Simulation summary

With r2SCAN with HSE06 band edges, we obtain for Tm_Sm in CsSm(CO3)2 in C2/c, No. 15 an unpaired electron count excluding 4f shells at charge +1 of 1 and an unpaired electron count excluding 4f shells at charge 0 of 0.00.
With r2SCAN with HSE06 band edges, we obtain for Tb_Mg in MgSiP2 in Pna2_1, No. 33 an unpaired electron count excluding 4f shells at charge +1 of 0.00 and an unpaired electron count excluding 4f shells at charge 0 of 1.